Simulation summary

rev-vdW-DF2 gives dissociation of adsorbed (CH₃)₂NNH₂ into adsorbed N(CH₃)₂ and NH₂ on Mo(110) with 1.7 ethylbenzene (PhEt) molecules per nm² already adsorbed (1.75 nm² cell, PhEt: ethylbenzene) (remark: this method missed its lab check on clean surfaces' barriers; the search may have missed a lower arrangement of the layer; any barrier to entering the layer is left out) an ETS relative to the gas-phase reactant of -0.90 eV. r2SCAN+rVV10//rev-vdW-DF2 gives the reaction Rh(EtCp)(chd)* → Rh(chd)* + (EtCp)* on Rh(111) precovered with 1.3 (EtCp) per nm² (1.57 nm² cell, chd: 1,3-cyclohexadiene) (remark: the same calculation in rev-vdW-DF2 missed its lab check on clean surfaces' barriers; the path may rise further; any barrier to entering the layer is left out; only an estimate, as no saddle converged; the slab's lower magnetic state isn't used) an ETS relative to the gas-phase reactant of -1.06 eV. r2SCAN+rVV10//rev-vdW-DF2 predicts that the reaction CH3OH* → CH3O* + H* on Ru(0001) precovered with 1.3 hfac per nm² (1.59 nm² cell, hfac: hexafluoroacetylacetonate) (remark: the same calculation in rev-vdW-DF2 missed its lab check on clean surfaces' barriers; the barrier may be too high, as the path starts above the reactants' lowest state; any barrier to entering the layer is left out) has an ETS relative to the gas-phase reactant of -0.06 eV. RPBE//rev-vdW-DF2 predicts that the reaction Ir(MeCp)(chd)* → Ir(cyclo[CH2CHCHCHCHCH])(MeCp)* + H* on Ir(111) precovered with 5.6 CO per nm² (1.61 nm² cell, chd: 1,3-cyclohexadiene) (remark: any barrier to entering the layer is left out) has an ETS relative to the gas-phase reactant of 0.76 eV. RPBE//rev-vdW-DF2 predicts that the reaction Si3H8* → SiH3SiH2SiH2* + H* on Si-terminated C54-TiSi2(111) precovered with 15.4 F per nm² (1.36 nm² cell) (remark: the layer has a lower arrangement that the search missed; the surface itself rearranges; counts from the reactant's rearranged layer; may include a further rebuilding of the surface) has an ETS relative to the gas-phase reactant of 2.42 eV.